DFT results

* a-HfO2 functionalized with OH at 6.7 groups/nm², surface Hf atom (bonded to 6 O, and to N of the adsorbate; 3.2 Å below the adsorbate-free surface's top heavy atom) beside intact adsorbed HNMe2, adsorbate coverage of 0.84 per nm²: r2SCAN ΔSCF on r2SCAN+rVV10 geometries (remark: its lab check passed, but had no case like this; one small patch, and a learned potential made the glass; less sure for a transition metal in a compound) core-level Hf 4f7/2 binding-energy shift (relative to the substrate's own line) 0.19 eV, initial-state part of the Hf 4f7/2 shift (relative to the substrate's own line) 0.13 eV, final-state (screening) part of the Hf 4f7/2 shift (relative to the substrate's own line) 0.06 eV